First-principles data

Compound & Case & Theory & Remark & Reaction enthalpy at 298 K [eV] \\
\hline
reaction Mo(PhEt)2(g) + 22 CH3CH2OH(g) → Mo(s) + 22 CH3CHO(g) + 16 CH4(g) & PhEt: ethylbenzene & ωB97M(2) with measured sublimation enthalpies & the same calculation in ωB97M-V missed its lab check & 1.60 \\
reaction Ru(acac)3(g) + 9 NH3(g) → Ru(s) + 9 HCN(g) + 6 CO(g) + 39/2 H2(g) & acac: acetylacetonate & ωB97M-V with measured sublimation enthalpies & this method missed its lab check & 22.15 \\